Computed values

formula; space group; theory; formation enthalpy [eV/atom]
MoCrPd6; P4/mmm; r2SCAN; -0.1
Ru2SrGe3; Cmcm; r2SCAN; -0.4
FePtSe4; C2/m; r²SCAN+rVV10; -0.3
CsTl2NpBr8; P2/m; r²SCAN+rVV10; -1.3